{"compound": "low quartz (silica)", "system": "selenium replacing oxygen, charge state 0", "method": "r2SCAN meta-GGA", "remark": "such values missed their lab check", "initial-state chemical shift of the oxygen 1s binding energy for one atom 2.9 Å from the centre of the defect, referenced to the perfect lattice [eV]": -0.05, "initial-state chemical shift of the oxygen 1s binding energy for one atom 3.0 Å from the centre of the defect, referenced to the perfect lattice [eV]": -0.05, "ΔEB(O 1s) relative to the perfect crystal (initial state, mean of 2 atoms 3.1 Å from the defect centre, 3rd highest value among 3 kinds of site there) [eV]": -0.04, "initial-state ΔEB(O 1s) w.r.t. perfect crystal (one atom at r = 3.1 Å from defect center, 2nd highest value of 3 site types at this r) [eV]": 0.03, "oxygen 1s initial-state core-level shift (CLS) in binding energy with respect to the pristine crystal, for the one atom with the highest value among 3 inequivalent types 3.1 Å from the center of the defect [eV]": 0.09, "initial-state ΔEB(O 1s), defective minus perfect crystal, for a single atom 3.2 Å from the defect centre (lower signed value of 2 site types there) [eV]": -0.11}
{"compound": "bixbyite In2O3", "space_group": "Ia-3", "system": "vacancy of O next to interstitial H, charge +1", "method": "r2SCAN meta-GGA", "remark": "such values missed their lab check; the H fills the vacancy", "initial-state chemical shift of the oxygen 1s binding energy for one atom 3.6 Å from the centre of the defect, referenced to the perfect lattice [eV]": 0.33, "initial-state chemical shift of the oxygen 1s binding energy for one atom 3.7 Å from the centre of the defect, referenced to the perfect lattice [eV]": 0.39}
{"compound": "monoclinic zirconia", "system": "germanium replacing zirconium adjacent to an oxygen-site vacancy, q = +2, 3-fold coordinated O site, host O–Zr bond lengths 2.05–2.16 Å", "method": "r2SCAN meta-GGA", "remark": "such values missed their lab check", "initial-state chemical shift of the oxygen 1s binding energy for one atom 4.0 Å from the centre of the defect, referenced to the perfect lattice [eV]": 0.74, "initial-state chemical shift of the oxygen 1s binding energy for one atom 4.9 Å from the centre of the defect, referenced to the perfect lattice [eV]": 0.58}
{"compound": "baddeleyite-type hafnium oxide", "system": "hydrogen interstitial adjacent to an oxygen self-interstitial, charge state -1", "method": "r2SCAN meta-GGA", "remark": "such values missed their lab check", "initial-state chemical shift of the oxygen 1s binding energy for one atom 0.5 Å from the centre of the defect, referenced to the perfect lattice [eV]": 0.18, "mean initial-state O 1s binding energy shift of 2 atoms at 2.2 Å from the defect centre, relative to the pristine crystal [eV]": -0.33, "initial-state chemical shift of the oxygen 1s binding energy for one atom 2.3 Å from the centre of the defect, referenced to the perfect lattice [eV]": -0.67, "initial-state chemical shift of the oxygen 1s binding energy for one atom 2.4 Å from the centre of the defect, referenced to the perfect lattice [eV]": -0.12, "initial-state chemical shift of the oxygen 1s binding energy for one atom 2.6 Å from the centre of the defect, referenced to the perfect lattice [eV]": -0.40, "initial-state chemical shift of the oxygen 1s binding energy for one atom 2.7 Å from the centre of the defect, referenced to the perfect lattice [eV]": -0.47}
{"compound": "alpha-alumina", "system": "carbon replacing oxygen adjacent to germanium replacing aluminum, charge state -1", "method": "r2SCAN meta-GGA", "remark": "such values missed their lab check", "initial-state chemical shift of the oxygen 1s binding energy for one atom 3.0 Å from the centre of the defect, referenced to the perfect lattice [eV]": -0.52, "initial-state chemical shift of the oxygen 1s binding energy for one atom 3.1 Å from the centre of the defect, referenced to the perfect lattice [eV]": -0.61, "initial-state chemical shift of the oxygen 1s binding energy for one atom 3.4 Å from the centre of the defect, referenced to the perfect lattice [eV]": -0.84, "initial-state chemical shift of the oxygen 1s binding energy for one atom 3.5 Å from the centre of the defect, referenced to the perfect lattice [eV]": -0.78}
{"compound": "IGZO", "space_group": "No. 10", "system": "aluminum replacing gallium adjacent to tin replacing indium, Ga and Zn arranged in rows, +1 charge state, 6-fold oxygen-coordinated In site, bond lengths 2.17 to 2.23 Å", "method": "r2SCAN meta-GGA", "remark": "such values missed their lab check", "initial-state chemical shift of the oxygen 1s binding energy for one atom 0.9 Å from the centre of the defect, referenced to the perfect lattice [eV]": 0.46, "initial-state chemical shift of the oxygen 1s binding energy for one atom 2.0 Å from the centre of the defect, referenced to the perfect lattice [eV]": -0.01, "mean initial-state O 1s binding energy shift of 2 atoms at 2.5 Å from the defect centre, relative to the pristine crystal [eV]": 0.68, "mean initial-state O 1s binding energy shift of 2 atoms at 2.9 Å from the defect centre, relative to the pristine crystal [eV]": 0.01, "mean initial-state O 1s binding energy shift of 2 atoms at 3.0 Å from the defect centre, relative to the pristine crystal [eV]": 0.69, "initial-state chemical shift of the oxygen 1s binding energy for one atom 3.7 Å from the centre of the defect, referenced to the perfect lattice [eV]": 0.30}
{"compound": "Cu2O", "space_group": "Pn-3m", "system": "Cl on O's site next to a vacancy of O, charge +1", "method": "r2SCAN meta-GGA", "remark": "such values missed their lab check", "initial-state chemical shift of the oxygen 1s binding energy for one atom 3.5 Å from the centre of the defect, referenced to the perfect lattice [eV]": 0.52, "initial-state chemical shift of the oxygen 1s binding energy for one atom 4.3 Å from the centre of the defect, referenced to the perfect lattice [eV]": 0.18, "initial-state chemical shift of the oxygen 1s binding energy for one atom 4.4 Å from the centre of the defect, referenced to the perfect lattice [eV]": 0.21}
{"compound": "rutile tin dioxide", "system": "mercury replacing tin, charge state -2", "method": "r2SCAN meta-GGA", "remark": "such values missed their lab check", "mean initial-state O 1s binding energy shift of 2 atoms at 2.2 Å from the defect centre, relative to the pristine crystal [eV]": -1.32, "mean initial-state O 1s binding energy shift of 4 atoms at 2.3 Å from the defect centre, relative to the pristine crystal [eV]": -1.58, "mean initial-state O 1s binding energy shift of 4 atoms at 3.6 Å from the defect centre, relative to the pristine crystal [eV]": -0.60}
{"compound": "magnesium oxide", "system": "aluminum replacing magnesium adjacent to a hydrogen interstitial, charge state 0", "method": "r2SCAN meta-GGA", "remark": "such values missed their lab check", "initial-state chemical shift of the oxygen 1s binding energy for one atom 0.9 Å from the centre of the defect, referenced to the perfect lattice [eV]": -0.62, "mean initial-state O 1s binding energy shift of 2 atoms at 2.2 Å from the defect centre, relative to the pristine crystal [eV]": 0.37, "initial-state chemical shift of the oxygen 1s binding energy for one atom 2.5 Å from the centre of the defect, referenced to the perfect lattice [eV]": -0.57, "mean initial-state O 1s binding energy shift of 2 atoms at 3.0 Å from the defect centre, relative to the pristine crystal [eV]": 0.26, "mean initial-state O 1s binding energy shift of 2 atoms at 3.4 Å from the defect centre, relative to the pristine crystal [eV]": -0.80, "initial-state chemical shift of the oxygen 1s binding energy for one atom 3.6 Å from the centre of the defect, referenced to the perfect lattice [eV]": 0.58}
{"compound": "ordered Hf0.5Zr0.5O2", "space_group": "No. 7", "system": "fluorine replacing oxygen, -1 charge state, polar o-phase, Hf and Zr ordered on alternate (001) planes, O site with O–Zr = 2.03–2.16 Å (×2) and O–Hf = 2.13 Å (×1)", "method": "r2SCAN meta-GGA", "remark": "such values missed their lab check", "initial-state chemical shift of the oxygen 1s binding energy for one atom 2.4 Å from the centre of the defect, referenced to the perfect lattice [eV]": -0.09, "initial-state chemical shift of the oxygen 1s binding energy for one atom 2.5 Å from the centre of the defect, referenced to the perfect lattice [eV]": -0.15, "initial-state chemical shift of the oxygen 1s binding energy for one atom 2.6 Å from the centre of the defect, referenced to the perfect lattice [eV]": -0.06, "initial-state chemical shift of the oxygen 1s binding energy for one atom 2.7 Å from the centre of the defect, referenced to the perfect lattice [eV]": -0.09, "initial-state ΔEB(O 1s), defective minus perfect crystal, for a single atom 2.8 Å from the defect centre (lower signed value of 2 site types there) [eV]": -0.26, "initial-state O 1s core-level binding energy shift relative to the pristine crystal for an atom 2.8 Å from the defect center (higher value of 2 inequivalent site types at that distance) [eV]": -0.13}
{"compound": "beta-gallium oxide", "space_group": "No. 12", "system": "nitrogen replacing oxygen adjacent to a gallium self-interstitial, q = 0, 3-fold coordinated O site, host O–Ga bond lengths 1.84–1.94 Å", "method": "r2SCAN meta-GGA", "remark": "such values missed their lab check", "initial-state chemical shift of the oxygen 1s binding energy for one atom 4.7 Å from the centre of the defect, referenced to the perfect lattice [eV]": 0.32, "initial-state chemical shift of the oxygen 1s binding energy for one atom 5.9 Å from the centre of the defect, referenced to the perfect lattice [eV]": 0.31}
{"compound": "zircon-type hafnium silicate", "system": "fluorine replacing oxygen adjacent to an oxygen-site vacancy, charge state +1", "method": "r2SCAN meta-GGA", "remark": "such values missed their lab check", "initial-state chemical shift of the oxygen 1s binding energy for one atom 2.1 Å from the centre of the defect, referenced to the perfect lattice [eV]": 0.34, "initial-state chemical shift of the oxygen 1s binding energy for one atom 2.2 Å from the centre of the defect, referenced to the perfect lattice [eV]": 0.34, "initial-state chemical shift of the oxygen 1s binding energy for one atom 2.7 Å from the centre of the defect, referenced to the perfect lattice [eV]": 0.41, "initial-state chemical shift of the oxygen 1s binding energy for one atom 2.8 Å from the centre of the defect, referenced to the perfect lattice [eV]": 0.34, "initial-state chemical shift of the oxygen 1s binding energy for one atom 2.9 Å from the centre of the defect, referenced to the perfect lattice [eV]": 0.33, "initial-state chemical shift of the oxygen 1s binding energy for one atom 3.2 Å from the centre of the defect, referenced to the perfect lattice [eV]": 0.38}
{"compound": "cubic Sc2O3", "space_group": "Ia-3", "system": "F on O's site next to interstitial H, charge 0", "method": "r2SCAN meta-GGA", "remark": "such values missed their lab check", "initial-state chemical shift of the oxygen 1s binding energy for one atom 1.7 Å from the centre of the defect, referenced to the perfect lattice [eV]": -0.10, "initial-state chemical shift of the oxygen 1s binding energy for one atom 2.1 Å from the centre of the defect, referenced to the perfect lattice [eV]": -0.01, "initial-state chemical shift of the oxygen 1s binding energy for one atom 2.6 Å from the centre of the defect, referenced to the perfect lattice [eV]": -0.08, "initial-state chemical shift of the oxygen 1s binding energy for one atom 4.0 Å from the centre of the defect, referenced to the perfect lattice [eV]": -0.06, "initial-state chemical shift of the oxygen 1s binding energy for one atom 4.1 Å from the centre of the defect, referenced to the perfect lattice [eV]": -0.07, "initial-state ΔEB(O 1s), defective minus perfect crystal, for a single atom 4.2 Å from the defect centre (lower signed value of 2 site types there) [eV]": -0.18}
{"compound": "bixbyite yttrium oxide", "system": "oxygen self-interstitial, charge state 0", "method": "r2SCAN meta-GGA", "remark": "such values missed their lab check", "initial-state chemical shift of the oxygen 1s binding energy for one atom 3.1 Å from the centre of the defect, referenced to the perfect lattice [eV]": -0.03, "initial-state chemical shift of the oxygen 1s binding energy for one atom 3.3 Å from the centre of the defect, referenced to the perfect lattice [eV]": 0.02, "initial-state ΔEB(O 1s), defective minus perfect crystal, for a single atom 3.4 Å from the defect centre (lower signed value of 2 site types there) [eV]": -0.02, "initial-state O 1s core-level binding energy shift relative to the pristine crystal for an atom 3.4 Å from the defect center (higher value of 2 inequivalent site types at that distance) [eV]": 0.14, "initial-state chemical shift of the oxygen 1s binding energy for one atom 4.3 Å from the centre of the defect, referenced to the perfect lattice [eV]": 0.15}
{"compound": "zinc oxide", "system": "lead replacing zinc, charge state 0", "method": "r2SCAN meta-GGA", "remark": "such values missed their lab check", "mean initial-state O 1s binding energy shift of 3 atoms at 2.3 Å from the defect centre, relative to the pristine crystal [eV]": -0.17, "initial-state chemical shift of the oxygen 1s binding energy for one atom 2.4 Å from the centre of the defect, referenced to the perfect lattice [eV]": -0.25, "initial-state chemical shift of the oxygen 1s binding energy for one atom 3.3 Å from the centre of the defect, referenced to the perfect lattice [eV]": 0.16, "initial-state chemical shift of the oxygen 1s binding energy for one atom 3.8 Å from the centre of the defect, referenced to the perfect lattice [eV]": 0.11}